crystal	system	functional	remark	transition-state energy (relative to the separated reactants) [eV]	shift of the transition-state energy by the inhibitor (inhibited less uninhibited surface, each at its best site) [eV]
bare tungsten(110)	reaction Mo(CO)6 → Mo(CO)5* + CO* at a full inhibitor layer of trimethylamine (bound by NMe3 → C3H8N* + ½ H2; 3.4 per nm²), surface cell area 1.48 nm²	rev-vdW-DF2//r2SCAN+rVV10	not checked against measurements; other bonds change too; the inhibitors move aside, over an unknown barrier; the top may be a constrained point on the way into the layer	0.55	5.39